Q: What does LDA give for SrRuIrSi2 (space group I-4m2)?
A: The mean density of states in a window of roughly ±0.2 eV centred on E_F is 0.436 states/eV per atom.

Task: estimate the PBEsol result for ScNb2Si (space group P4/mmm) (remark: without LO-TO splitting).
Answer: highest phonon wavenumber at q = 0 (without LO–TO splitting) 345 1/cm

Q: What does PBEsol give for ZnGa2SSe3 (space group P1)?
A: The Debye temperature from elastic wave velocities is 273.2 K.

Task: estimate the PBEsol result for Hf4NbMoC6 (space group C2/m).
Answer: formation energy from the elements -0.79 eV/atom

Q: What does r²SCAN give for ordered Cs0.5Na0.5MgAs0.75P0.25 (space group I4mm) (pressure: 8 GPa)?
A: The total (electronic + ionic) dielectric constant is 11.3.

Task: estimate the LDA result for ordered AlSiTe0.5S0.5 (space group P2/m).
Answer: isotropic shear modulus μ (Hill approximation) 19.43 GPa, E_Hill 49.74 GPa, frequency of the highest optical mode at Γ in the computed cell 494.8 1/cm, ν_H 0.280, m_h* (harmonic average over directions) 0.353 m₀ and AlSiTe–AlSiS mixing energy (R-3m endmembers as reference) 0.652 meV per atom

Q: What does revTPSS give for Mo2P3 (space group P-6m2)?
A: The computed energy band gap is 0.00 eV.

Q: What does HSE06 give for Cu5InTe (space group P4/mmm) (on the lattice of Ni5InTe)?
A: The mean density of states in a window of roughly ±0.2 eV centred on E_F is 0.187 states/eV per atom.